First-principles data

At the r²SCAN+rVV10 level, CuSiPS (R3m, rhombohedral) shows a shear modulus of 51 GPa and a Young's modulus of 130 GPa. According to r2SCAN, CuWMoO7 (C2, monoclinic) has a shear modulus of 45 GPa and a Young's modulus of 117 GPa. At the r²SCAN+U+rVV10 level, Be2Ni3O8 (R-3m, rhombohedral) shows a shear modulus of 111 GPa and a Young's modulus of 275 GPa. According to PBEsol, LiMg4Pd4GeSb3 (R3m, rhombohedral) has a shear modulus of 35 GPa and a Young's modulus of 92 GPa.